compound; symmetry; system; theory; remark; result
Rh(cyclo[CH2CHCHCHCHCH])(EtCp) adsorbed on Rh(100); -; -; r²SCAN+rVV10//rev-vdW-DF2; "the same calculation in rev-vdW-DF2 missed its lab check; an adsorbate's ring lies on the surface, and has nearly left its metal; some starts fell apart, so it may be short-lived"; formation energy relative to Rh(s), CH4(g) and H2(g) 9.80 eV
Ir(acac) adsorbed on Ir(100); -; acac: acetylacetonate; optB88-vdW//rev-vdW-DF2; the same calculation in rev-vdW-DF2 missed its lab check; formation energy relative to Ir(s), CH4(g), H2O(g) and H2(g) 4.18 eV
interstitial chlorine in amorphous indium zinc oxide (In:Zn = 1:2); -; site where the -1 charge state is a chloride anion, Cl coordinated to three Zn atoms at 2.33, 2.51 and 2.66 Å, EF at the conduction band edge, with respect to 1/2 Cl2; HSE06; "a learned potential made the glass; not checked against measurements; one site in one model; includes a lasting rearrangement of the glass"; charged-state formation energy (q = -1) -0.91 eV
hydrogen atom adsorbed on Co/Si-terminated CoSi (100) at a CO precoverage of 3.4 per nm²; -; simulation cell of 1.17 nm² in the surface plane; r²SCAN+rVV10//rev-vdW-DF2; "the same calculation in rev-vdW-DF2 missed its lab check on clean surfaces; the slab's lower magnetic state isn't used"; "energy of formation from H2(g) -0.27 eV; change in E_ads with respect to the pristine surface (positive = less strongly bound) 0.02 eV"
near-interface oxygen interstitial in SiO2/4H-SiC(11-20); -; interface 1, 0.8 Å into a-SiO2, charge +1: bonded to 2 Si, charge -2: bonded to 2 Si, EF at VBM of 4H-SiC, against gas-phase O2 molecules; HISS; "one site in one model; its rebonding leaves an atom further out short of a bond; the defect moves or rebonds away from this site; not converged with the cell's size; its depth differs with its charge; not checked against measurements"; ΔHf (q = -2) 3.48 eV
O interstitial near the amorphous Al2O3/amorphous InGaZnO4 interface; -; 6.0 Å into the amorphous InGaZnO4 from interface 2, bonded to 2 O at charge +2, bonded to 1 Ga + 3 In + 1 Zn at charge -2, Fermi level at the VBM of amorphous InGaZnO4, against O2 molecules; HSE06; "one site in one model; not checked against measurements"; ΔHf (q = -1) 3.39 eV
an O vacancy holding one H in amorphous In-Al oxide (In:Al = 2:1); -; mean over sites, Fermi level at the conduction band minimum, against ½O2 and ½H2; DD-PBE0; "a learned potential made the glass; not checked against measurements; some of its traps are shallow in r2SCAN, and may ionise in a larger cell; at some sites another trap is over 1 eV lower"; charged-state formation energy (q = -1) 4.13 eV
AlH(hfac) adsorbed on Al/Cu-terminated θ-CuAl2(101); -; hfac: hexafluoroacetylacetonate; r²SCAN+rVV10//rev-vdW-DF2; the same calculation in rev-vdW-DF2 missed its lab check; reaction energy of formation from solid aluminum and the gases H2O, CH4, HF and H2 7.23 eV
near-interface hydrogen interstitial in Al2O3/4H-SiC(0001); -; 0.2 Å into the amorphous Al2O3 from interface 2, the C face, (000-1), of 4H-SiC against Al2O3, bonded to 1 C at charge +1, bonded to 1 C at charge -1, Fermi level at the VBM of 4H-SiC, against H2 molecules; HSE06; "one site in one model; includes a wider rearrangement of the stack; not converged with the cell's size; not checked against measurements"; "ΔHf (q = +1) -1.70 eV; ΔHf (q = -1) -0.55 eV"
CH2NHC(ads) on CoSi2(110) with Co/Si termination; -; -; r²SCAN+rVV10//rev-vdW-DF2; the same calculation in rev-vdW-DF2 missed its lab check; energy of formation from CH4(g), NH3(g) and H2(g) 2.93 eV
OsAl; Pm-3m; neutral vacancy on the osmium sublattice (V_Os); r2SCAN; not checked against measurements; defect formation energy with the Os chemical potential set to bulk Os 1.46 eV
CF3C(O)CHC(CF)O on the (001) face of Al/Cu-terminated η2-CuAl in the b < c < a setting; -; -; optB88-vdW//rev-vdW-DF2; the same calculation in rev-vdW-DF2 missed its lab check; formation energy w.r.t. H2O(g) + CH4(g) + HF(g) + H2(g) 6.31 eV
COOH adsorbed at Ru(0001) with 1.3 nm⁻² of pre-adsorbed chd; -; 1.59 nm² cell, chd: 1,3-cyclohexadiene; r²SCAN+rVV10//rev-vdW-DF2; "the same calculation in rev-vdW-DF2 missed its lab check on clean surfaces; the search may have missed a lower arrangement of the layer"; energy of formation from H2O(g), CH4(g) and H2(g) 1.09 eV
interstitial fluorine in amorphous indium zinc oxide (In:Zn = 1:5); -; site where it relaxes to a fluoride ion in the -1 charge state, d(F–Zn) = 1.96, 2.04, 2.10 Å, EF = EC, μ_F = ½E(F2); DD-PBE0; "a learned potential made the glass; not checked against measurements; one site in one model"; charged-state formation energy (q = -1) -2.98 eV
substitutional N at the O site in a-InGaZnO with In:Ga:Zn = 2:3:1; -; O site, original bond lengths 1.98 Å (Ga) and 2.14, 2.20, 2.28 Å (In), Fermi energy at the CBM, relative to ½N2 and ½O2; r2SCAN; "a learned potential made the glass; not checked against measurements, and a related check on crystals missed; one site in one model"; charged-state formation energy (q = +1) 4.61 eV
near-interfacial silicon vacancy in a SiO2/Si0.75Ge0.25 heterostructure ((110) orientation, Si0.75Ge0.25 strained in plane to match silicon); -; 0.8 Å from interface 1 toward the Si0.75Ge0.25 interior, site neighbours 1 O + 3 Si, Fermi level at the valence-band edge of Si0.75Ge0.25, relative to elemental Si; r2SCAN; "one site in one model; includes a wider rearrangement of the stack; a charge may be bound only by the small cell; not checked against measurements"; ΔHf (q = 0) 2.26 eV
a-La2O3/a-HfO2 interface with a nearby oxygen vacancy; -; 5.7 Å deep in amorphous La2O3 measured from interface 1, site bonded to 4 La atoms, Fermi level at its own VBM, O2 molecules as reservoir; r2SCAN; "one site in one model; a lower electronic state wasn't relaxed; not checked against measurements"; ΔHf (q = 0) 6.45 eV
near-interfacial oxygen vacancy in the GeO2/Ge(111) system; -; 1.4 Å into a-GeO2 from interface 1, 2 Ge neighbors (EF = E_VBM of Ge, μ set by O2 molecules); HSE06; "one site in one model; not converged with the cell's size; not checked against measurements"; ΔHf (q = +1) 4.51 eV
Al(Me-amd) adsorbed on Al-terminated Ni2Al3(10-11); -; Me-amd: N,N'-dimethylacetamidinate; rev-vdW-DF2; this method missed its lab check; formation energy relative to Al(s), CH4(g), NH3(g) and H2(g) 2.21 eV
CH2 adsorbed on the Si-terminated (011) surface of MnP-type RhSi (axes b < a < c) with 15.2 Si per nm² adsorbed beforehand; -; simulation cell of 1.58 nm² in the surface plane; r²SCAN+rVV10//rev-vdW-DF2; "the same calculation in rev-vdW-DF2 missed its lab check on clean surfaces; an adsorbed state may be short-lived"; "formation energy relative to CH4(g) and H2(g) 0.08 eV; change in E_ads with respect to the pristine surface (positive = less strongly bound) -0.87 eV"
interstitial oxygen in amorphous indium zinc oxide (In:Zn = 5:1); -; where the defect of charge 0 is a peroxide species, first O coordinated to Zn at 1.95 Å and In at 2.36 Å, second to Zn at 2.12 Å and In at 2.15 Å, EF at the bottom of the conduction band, with respect to 1/2 O2; DD-PBE0; "a learned potential made the glass; not checked against measurements, and a related check on crystals missed; a single hole may be bound too weakly; one site in one model; includes a lasting rearrangement of the glass"; charged-state formation energy (q = -1) 0.28 eV
RuH2(PF3) adsorbed on Al/Ru-terminated RuAl(110); -; -; RPBE//rev-vdW-DF2; "the same calculation in rev-vdW-DF2 missed its lab check; a ligand is bound by another atom than usual; some starts fell apart, so it may be short-lived"; formation energy relative to Ru(s), HF(g), PH3(g) and H2(g) -1.50 eV
H interstitial near SiO2 on both polar faces of Al0.25Ga0.75N; -; 4.8 Å into the Al0.25Ga0.75N from interface 2, the N face, (000-1), of Al0.25Ga0.75N against SiO2, bonded to 1 N at charge +1, bonded to 3 Al at charge -1, Fermi level at the VBM of Al0.25Ga0.75N, against H2 molecules; HISS; "one site in one model; not checked against measurements"; "ΔHf (q = +1) -1.33 eV; ΔHf (q = 0) 3.02 eV; ΔHf (q = -1) 5.05 eV"
N on O's site near the interface of Al2O3 on Al0.25Ga0.75N(0001); -; 4.7 Å into the amorphous Al2O3 from interface 1, the Ga face, (0001), of Al0.25Ga0.75N against Al2O3, at a site bonded to 3 Al, Fermi level at the VBM of Al0.25Ga0.75N, against N2 molecules and O2 molecules; r2SCAN; "one site in one model; not checked against measurements"; "ΔHf (q = 0) 5.18 eV; ΔHf (q = -1) 6.01 eV"